DFT results

r²SCAN gives Mn on Si's site in RuSi in Pm-3m a QTAIM atomic charge q(Mn) of 0.83 e, a magnetic moment on the Mn atom of 3.71 μ_B, a V_rel of 1.3 Å3, a shortest Mn-Ru interatomic distance of 2.58 angstrom and a shortest Mn-Si interatomic distance of 2.88 angstrom.

r²SCAN predicts that interstitial F paired with Mn substituting for Cu in copper dialuminide in I4/mcm (θ-phase, 96 lattice sites per supercell, pair distance 4.24 Å, sharing no host neighbours, F sitting next to 2 Al atoms) (remark: leaves out electrons at density maxima between the atoms) has a QTAIM atomic charge q(Mn) of -1.94 e and a QTAIM atomic charge q(F) of -1.02 e.